DFT results

gaseous TaCl4(OSiH3)⁺, doublet, cation of: tetrachloro(siloxo)tantalum | ωB97X-D3(BJ) | largest Cl-Ta-O angle 106 degrees
gaseous TaCl4(acac)⁻, doublet, anion of: (acetylacetonato)tetrachlorotantalum | ωB97X-D3(BJ) | largest Cl-Ta-O angle 174 degrees | O-Ta-O angle 84 degrees
gaseous TaCl3(OEt)⁻, singlet, anion of: trichloro(ethoxo)tantalum | ωB97X-D3(BJ) | largest Cl-Ta-O angle 174 degrees